Simulation summary

freestanding (100)-oriented antipolar Pbca Hf0.5Zr0.5O2 thin film with a thickness of 6 cation layers, alternating Hf/Zr planes, coverage of 2 O_ads (peroxo) per 27 Å² per side, indexed to a 10.0 × 5.2 × 5.1 Å cell by HSE06 on r2SCAN+rVV10 geometries (remark: not checked against measurements; the k-mesh can miss a band edge) => electron affinity (from the bulk band edge, mean of both faces) 4.88 eV
isolated slab with 8 metal-atom layers built from bulk ferroelectric Pca21 HfO2 in the (101) orientation, clean slab at +1.5% equibiaxial strain, polar axis along [001] by r2SCAN+rVV10 (remark: not checked against measurements; it may have no barrier to the lower form; only metastable; the k-mesh can miss a band edge) => electron affinity (from the bulk band edge, polarization's positive face) 0.94 eV, electron affinity (from the bulk band edge, polarization's negative face) 2.55 eV
P-3m1 hexagonal La2O3 (01-11) film, free-standing, 6 cation layers, p(2×1), on each face 1 O each exchanged for 2 Cl per 55 Å² cell, hkl on a = 3.9, b = 3.9, c = 6.1 Å by r2SCAN+rVV10 (remark: not checked against measurements; the k-mesh can miss a band edge) => electron affinity (from the bulk band edge, mean of both faces) 3.15 eV